Formula, Symmetry, Case, Theory, Remark, Result
L12 TaCo3, Pm-3m, -, SCAN, -, average DOS within approximately ±0.4 eV of the Fermi level 0.745 states/eV per atom
Zr5S2, C2/c, -, HSE, -, calculated E_g 0.00 eV
rhombohedral V3Mo2, R-3m, -, r²SCAN, -, cell volume per atom 14.1 A^3/atom
tetragonal Ru2Rh2NiAl5(110), P4mm, 6.3 Å film, GGA-PBEsol, -, surface energy per unit area 2.30 J/m²
cubic CsRbInBiI6, F-43m, -, GW (G0W0@r2SCAN), -, calculated E_g 1.15 eV
monoclinic Rb2HOCl(010), P21/m, 8.8 Å film, HSE, -, distance between the top and bottom atomic planes of the slab 8.695 Å; min. internuclear distance 0.962 Å
monoclinic LaCN2F(110), P21/m, 9.4 Å film, r2SCAN+rVV10, -, ionization potential (IP) 5.46 eV
rhombohedral Sc2SiSe(11-20), R-3m, 3.8 Å film, r²SCAN, -, mean nearest-neighbour distance 2.574 Å; distance between the top and bottom atomic planes of the slab 2.331 Å; min. internuclear distance 2.559 Å
rhombohedral NaAlPb2O6, R3, "Pd(Na) center, 1 in 4", HSE, "doubtful: the moment doesn't fit the electron count, so bands are partly filled on this k-mesh", calculated largest eigenvalue gap in the neighborhood of the Fermi level 0.566 eV; calculated energy gap between occupied and unoccupied states 0.000 eV; total spin moment per cell 2 μ_B; maximum site-projected spin moment 1.397 μ_B
orthorhombic MgNi2Pd2Ag4, Immm, -, r²SCAN, -, cell volume per atom 15.1 A^3/atom
tetragonal MgCd2Zn2O5, I-4m2, "Cu(Zn) center, 1 in 10", DD-RSH-CAM, -, calculated largest eigenvalue gap in the neighborhood of the Fermi level 3.041 eV; calculated energy gap between occupied and unoccupied states 3.041 eV; total spin moment per cell 1 μ_B; maximum site-projected spin moment 0.906 μ_B
tetragonal Fr2AsOF5(100), I4mm, 6.4 Å film, GGA-PBEsol, -, surface energy per unit area 0.12 J/m²